Simulation summary

CsBaIrH₆(110) surface in F4̄3m, no. 216, slab thickness = 8.8 Å | rSCAN | ionization potential 4.25 eV
La5In3 in I4/mcm, (101) surface, 13.8 Å film | BLYP | vacuum work function 2.14 eV
Ta₃Nb₂Fe(010) surface in Cmmm, no. 65, slab thickness = 13.5 Å | r2SCAN meta-GGA | surface energy per unit area 2.48 J m-2
Zn₂₅Cd₂ in Cm, no. 8, two widely spaced dopants | HSEsol (remark: doubtful: it includes the strain energy of another functional's geometry) | binding energy E_b of the defect pair (negative for attraction) 0.088 eV
VPd₃ in Pm3̄m, no. 221, In on the vanadium site, 1/8 substitution | r2SCAN meta-GGA | spin polarization near E_F 52.75 % | maximum atom-resolved spin moment 1.751 Bohr magnetons
TiTa(110) surface in P4/mmm, no. 123, slab thickness = 8.2 Å | r2SCAN meta-GGA | surface energy per unit area 2.09 J m-2
Fe2RhPd in P4/mmm, Pt substituting for Pd, 1 in 8 | PBEsol+DMFT | largest long-lived d-shell local moment in the paramagnetic state 2.508 Bohr magnetons | largest equal-time local magnetic moment of any d shell 2.772 Bohr magnetons
MgCuAs, (112̄0) slab, thickness t ≈ 8 Å (ordered-cell indices), Cd substitution at the outermost Mg sites | GGA-PBEsol | theoretical direct band gap 0.205 eV